Computed values

r²SCAN run on Be₂AuRu (space group P4/mmm, no. 123) finished: formation energy from the elements = -0.2 eV/atom
r²SCAN run on BaMg3Pb9 (space group C2/m) finished: formation energy from the elements = -0.2 eV/atom
r²SCAN run on ScHf4TaGe4 (space group P4/m) finished: formation energy from the elements = -0.7 eV/atom
r2SCAN+rVV10 run on Sn₂Li₂S₃ (space group C2/c, no. 15) finished: formation energy from the elements = -0.9 eV/atom
r²SCAN run on La6Co13Bi (space group I4/mcm) finished: formation energy from the elements = -0.2 eV/atom
r2SCANh run on Cu12(NO4)(PO4)3 (space group P3m1) finished: formation energy from the elements = -1.0 eV/atom
r2SCAN+rVV10 run on Tl₂MgC₂O₆ (space group R3̄m, no. 166) finished: formation energy from the elements = -1.7 eV/atom
r²SCAN run on NbErSi (space group P4/nmm, no. 129) finished: formation energy from the elements = -0.7 eV/atom
r²SCAN run on SnTa₄ (space group C2/m, no. 12) finished: formation energy from the elements = 0.0 eV/atom
r²SCAN run on CoPrSbH (space group P4/nmm, no. 129) finished: formation energy from the elements = -0.6 eV/atom
r²SCAN run on PtV₆₄Si₃₁C₃₂ (space group P6̄m2, no. 187) finished: formation energy from the elements = -0.6 eV/atom
r²SCAN run on σ-phase CoV₂ finished: formation energy from the elements = -0.1 eV/atom
r²SCAN run on TiY₄N₅ (space group Immm, no. 71) finished: formation energy from the elements = -1.8 eV/atom
r2SCAN+rVV10 run on Sn₂In₉Tl (space group P6/mmm, no. 191) finished: formation energy from the elements = 0.0 eV/atom
r2SCAN+U run on WMg₃O₆ (space group R3̄, no. 148) finished: formation energy from the elements = -2.7 eV/atom
r2SCAN+rVV10 run on Cu(C₅H₃O₂N₂)(N₃) (space group C2/c, no. 15) finished: formation energy from the elements = -0.1 eV/atom